Simulation summary

When gaseous ScCl2⁺ (cation of: scandium dichloride) is calculated with ωB97M-V//ωB97X-D3(BJ), the ground-state multiplicity is 1.
We ran scalar-relativistic ωB97M-V on an isolated pair of neutral Sr and Pt atoms (lowest electronic state found, head-on collision, by centre-of-mass energy) (remark: not checked against measurements) and found that its distance of closest approach r0 at E = 300 eV is 0.953 Å, its distance of closest approach r0 at E = 1000 eV is 0.712 Å and its distance of closest approach r0 at E = 3000 eV is 0.521 Å.
When a 4-atom Ir cluster on bare TiN(100) (lowest form found, unreacted with the surface) is calculated with DFT (PBEsol) (remark: the same calculation in r2SCAN+rVV10 missed its lab check), the Eb/n relative to isolated adatoms (positive = attractive) is 1.16 eV, the E_detach (one atom to an isolated adatom) is 1.99 eV, the formation energy per atom with respect to bulk metal is 1.92 eV, the E_bind per atom, free-atom reference (positive = stable) is 6.46 eV and the fragmentation energy, N → 2 + 2 atoms, both fragments adsorbed is 2.31 eV.
When outward diffusion of H at the stepped Mo(321) surface (the most weakly bound atom of an adsorbed layer of 14.4 H atoms/nm² (8 per cell), with the others left on the surface, from its most stable site up to 2.15 Å deep to that on the surface, no tunneling) is calculated with rev-vdW-DF2 + harmonic transition-state theory (remark: not checked against measurements; almost no barrier, so only a formal rate), the common logarithm of the first-order rate constant (s⁻¹) at 200 °C is 13.0, the common logarithm of the first-order rate constant (s⁻¹) at 300 °C is 13.1 and the common logarithm of the first-order rate constant (s⁻¹) at 400 °C is 13.1.
We ran DFT (PBEsol) on Pca2_1 ZrO2:(Y,Ti) with 12.5% Y and 6.25% Ti on the cation sublattice and 3.12% charge-compensating V_O on the O sublattice (stress-free, one quasi-random Zr26Y4Ti2O62 cell) (remark: not checked against measurements; the polar phase is strongly distorted) and found that its isotropic aggregate bulk modulus, (KV + KR)/2 is 199 GPa and its shear modulus (Voigt–Reuss–Hill average) is 84 GPa.
When the second transition state in the aqueous oxidation of the Si-Si bond of Si(SiH3)(OH)2-SiH3 (a cluster model of silicon) by H2O2 with H3O⁺ (3 further explicit waters, etchant at 1 mol/L, its parts already together, multistep oxidation; at this point: Si-O forms, Si-Si breaks, O-O breaks and 3 H transfers) is calculated with B3LYP-D4/C-PCM, the Si–Si distance to the leaving group is 2.453 Å and the imaginary frequency (absolute value) is 320 1/cm.
When the reaction SiCl4 → SiCl3* + Cl* on a-Al2O3 slab with 7.2 surface OH per nm² (1.11 nm² cell, gas at 10 Pa) is calculated with transition-state theory on ωB97M-V//r2SCAN+rVV10 (remark: r2SCAN+rVV10 missed its lab check on sticking probabilities; a higher saddle may lie on the way; includes a surface proton's move; one patch of a glass that a learned potential made; other bonds change too; the slab has a lower form; with estimated vibrations), the log10 of the surface reaction rate constant relative to the adsorbed state, k in s⁻¹, T = 250 °C is 11.6.
We ran harmonic transition-state theory on RPBE//rev-vdW-DF2 on the reaction cyclo[CH(SiH)CHCHCHCH]* → cyclo[CH(Si)CHCHCHCH]* + H* on Si-terminated TiSi(210) (axes b < c < a) and found that its log10 k_fwd (s⁻¹) at 200 °C is 6.6, its log10 k_fwd (s⁻¹) at 300 °C is 7.8, its log10 k_fwd (s⁻¹) at 400 °C is 8.6 and its base-10 logarithm of the per-site reverse rate constant in s⁻¹ at 300 °C and unit coverages is 9.9.